{"formula": "H in place of one Pt atom 4.6 Å below the Pt(111) surface", "case": "H sits at the side of the vacancy, whose formation is included", "xc": "BEEF-vdW on rescaled rev-vdW-DF2 geometries", "remark": "the same calculation in rev-vdW-DF2 missed its lab check on pure metals", "ΔE_sub for H replacing Pt, gas-phase ½ H₂ and solid Pt references [eV]": 0.77}
{"formula": "substitutional I on one Sc site 2.6 Å below the Sc-terminated ScSi(010) surface", "case": "axes labelled so that c < a < b", "xc": "r2SCAN+rVV10 on rescaled rev-vdW-DF2 geometries", "remark": "the same calculation in rev-vdW-DF2 missed its lab check on pure metals", "E_sub (I from HI(g) − ½H₂(g), Sc to Sc(s)) [eV]": 4.22}
{"formula": "one Sb atom filling a single Si vacancy 3.3 Å beneath the Ni/Si-terminated (010) facet of NiSi", "case": "crystal axes b, a, c in order of increasing length", "xc": "BEEF-vdW on rescaled rev-vdW-DF2 geometries", "remark": "the same calculation in rev-vdW-DF2 missed its lab check on pure metals", "E_subst for Sb replacing Si, with μ(Sb) = E(SbH₃, gas) − (3/2)E(H₂, gas) and μ(Si) = E(solid Si) per atom [eV]": 0.11, "segregation energy ΔE_seg referenced to a like site 5.0 Å beneath the surface (negative values favour this site) [eV]": -0.10}
{"formula": "one silver atom incorporated substitutionally on the silicon sublattice of TiSi₂ (C54 phase) 0.5 Å below the Si/Ti-terminated (131) surface", "case": "lattice constants ordered a < b < c", "xc": "RPBE on rescaled rev-vdW-DF2 geometries", "remark": "the same calculation in rev-vdW-DF2 missed its lab check on pure metals", "substitutional formation energy E_form (Ag supplied by solid silver, Si removed to solid silicon) [eV]": 0.79, "segregation energy ΔE_seg referenced to a like site 4.6 Å beneath the surface (negative values favour this site) [eV]": -1.49}
{"formula": "one Ir atom filling a single Co vacancy 0.2 Å beneath the Al/Co-terminated (110) facet of CoAl", "xc": "r2SCAN+rVV10 on rescaled rev-vdW-DF2 geometries", "remark": "the same calculation in rev-vdW-DF2 missed its lab check on pure metals; the slab may have a lower magnetic state", "incorporation energy of Ir in place of Co with respect to crystalline Ir and ferromagnetic crystalline Co [eV]": -1.29, "segregation energy ΔE_seg referenced to a like site 4.1 Å beneath the surface (negative values favour this site) [eV]": -0.42}
{"formula": "substitutional Sc at the Cu site 1.0 Å below the Al-terminated θ-CuAl₂(001) surface", "case": "optimized geometry has Sc off its nominal site", "xc": "BEEF-vdW on rescaled rev-vdW-DF2 geometries", "remark": "the same calculation in rev-vdW-DF2 missed its lab check on pure metals; a whole plane shifted sideways, so it may depend on the slab's size", "substitutional formation energy E_form (Sc supplied by solid scandium, Cu removed to solid copper) [eV]": 0.16}
{"formula": "Rh in place of one Ir atom 4.4 Å below the Al/Ir-terminated IrAl(110) surface", "xc": "rev-vdW-DF2", "remark": "this method missed its lab check on pure metals", "substitutional formation energy E_form (Rh supplied by solid rhodium, Ir removed to solid iridium) [eV]": -0.25}
{"formula": "Pd_Mo in a-Mo₂C", "case": "averaged over sites", "xc": "PBEsol on r2SCAN geometries", "remark": "not checked against measurements; a learned potential made the glass", "E_sub (vs. bulk Pd and bulk Mo) [eV]": 0.55}